| Crystal | System | Method | Result |
|---|---|---|---|
| Au$_3$Sb$_2$ | (0001) thin film, t ≈ 8 Å, outermost Au atoms replaced with Ni | PBEsol | near-Fermi-level density of states (DOS, window half-width ≈ 0.2 eV) 0.711 states/eV per atom |
| Mn3Sb | (111) film, about 9 Å thick, with Rh for the outermost Mn | rMS-RPBEl | near-Fermi-level density of states (DOS, window half-width ≈ 0.2 eV) 0.714 states/eV per atom; spin polarization near the Fermi level 27.68 %; largest on-site spin moment 2.488 Bohr magnetons |